Compound & System & Functional & Remark & Core-level O 1s binding-energy shift (relative to O bonded to C in gaseous hexacarbonylmolybdenum, after adding the adsorbate-free surface's work function) [eV] \\
\hline
pristine (010) facet of Pnma NiSi (smallest lattice constant b) & O atom (bonded to C, and to Si of the surface; O-C 1.26 Å, O-surface Si 1.81 Å) of intact adsorbed Mo(CO)6, surface concentration Γ = 0.89 nm⁻² & PBEsol ΔSCF on r²SCAN+rVV10 geometries & not checked against measurements; the thin slab distorts; the surface is metastable, as it has a lower form; at best metastable, as a reacted form is lower; a bond of the surface opens & -2.51 \\